First-principles data

- tetragonal Ag5MgCa (I-4m2, No. 119): DFT (r2SCAN) shear elastic modulus 24 GPa, Young's modulus 64 GPa
- TbScSe2 (P-3m1), (10-10) surface: DFT (r2SCAN) WF 3.41 eV
- triclinic ZrYBaRb3Sb4 (P1, No. 1): DFT (r2SCAN) crystal density 4.02 g/cm^3, E_compound − E_competing phases 55 meV atom⁻¹, E_coh 3.28 eV atom⁻¹
- trigonal SnAu3Sc3Ge2 (P3m1, No. 156): SCAN net magnetic moment μ 0.00 Bohr magnetons per atom
- ScHfPS2 (P3m1), (01-13) surface: DFT (r2SCAN) surface formation energy 0.59 J m-2
- tetragonal Al2BeSiN4 (I-4, No. 82), temperature: 300, grain: 20: DFT (r2SCAN) max. principal κL (300 K, BTE, r2SCAN) 135.24 W/m-K, direction-averaged phonon thermal conductivity of the isotopically pure crystal at 300 K from the Boltzmann transport equation with r2SCAN 132.61 W/m-K, proportion of heat-carrying phonon scattering due to four-phonon interactions in an r2SCAN BTE calculation at 300 K 2.0 %, Λ at κ_cum/κL = 0.5 (r2SCAN phonon BTE, 300 K) 177.3 nm, lattice thermal conductivity along the a axis at 300 K from the Boltzmann transport equation with r2SCAN 135.24 W/m-K, lattice contribution to the thermal conductivity along b at 300 K (Boltzmann transport, r2SCAN meta-GGA) 135.24 W/m-K
- orthorhombic CuSrP3 (P2_12_12_1, No. 19): hybrid DFT (HSE06) theoretical smallest direct gap 1.55 eV
- rhombohedral InAsTe2 (R-3m, No. 166): HSEsol heat of formation -0.08 eV atom⁻¹
- orthorhombic ZrCs2Te3 (Cmcm, No. 63): DFT (r2SCAN) shear elastic modulus 5 GPa, Young's modulus 12 GPa
- LuBi3O6 (P2/c), (110) surface: DFT (r2SCAN) surface formation energy 0.54 J m-2
- triclinic HfGeBr4Cl2 (P1, No. 1): DFT (r2SCAN) bulk modulus B0 9 GPa
- geikielite (magnesium titanium trioxide): MPB, on r²SCAN with the gap of HSE06 lower wavelength bound of a waveguide's anomalous-dispersion regime 628 nm
- rhombohedral Mn3Ni2Mg3O8 (R-3m, No. 166): r²SCAN+U shear elastic modulus 98 GPa, Young's modulus 248 GPa
- ZnGe2Se (R3m), (0001) surface: r²SCAN+rVV10 (remark: may be polar) surface formation energy 0.89 J m-2
- cubic ZnBiBa2O6 (Fm-3m, No. 225): r²SCAN, from the Fermi surface average Drude plasma frequency 2.33 eV
- δ-AuSn (P63/mmc), (10-12) surface: DFT (r2SCAN) surface formation energy 0.66 J m-2
- β′-Mg9Si5, (0001) face: DFT (r2SCAN) surface formation energy 0.97 J m-2
- vacancy-ordered double perovskite cesium hexabromotellurate(IV), (1 1 1) face: r²SCAN+rVV10 VBM depth below vacuum 6.11 eV
- Ba2Sn (Fm-3m), temperature: 300: r²SCAN+rVV10 max. principal κL (300 K, BTE, r2SCAN) 2.60 W/m-K, direction-averaged phonon thermal conductivity of the isotopically pure crystal at 300 K from the Boltzmann transport equation with r2SCAN 2.63 W/m-K, proportion of heat-carrying phonon scattering due to four-phonon interactions in an r2SCAN BTE calculation at 300 K 10.2 %, Λ at κ_cum/κL = 0.5 (r2SCAN phonon BTE, 300 K) 26.1 nm, lattice thermal conductivity along the a axis at 300 K from the Boltzmann transport equation with r2SCAN 2.60 W/m-K, lattice contribution to the thermal conductivity along b at 300 K (Boltzmann transport, r2SCAN meta-GGA) 2.60 W/m-K
- orthorhombic CdHg2SeS2 (Cmc2_1, No. 36): hybrid DFT (HSE06) theoretical band gap Eg 0.83 eV
- trigonal Nb7LaO19 (P321, No. 150): hybrid DFT (HSE06) net magnetic moment μ 0.00 Bohr magnetons per atom
- orthorhombic IrBa3 (Cmcm, No. 63), (0 1 0) face: r²SCAN+rVV10 WF 2.66 eV
- BaNi4F12 (Im-3): DFT (r2SCAN) bulk modulus B0 48 GPa
- monoclinic Zn2Si2As3P (C2, No. 5), (1 0 1) face: DFT (r2SCAN) surface formation energy 0.85 J m-2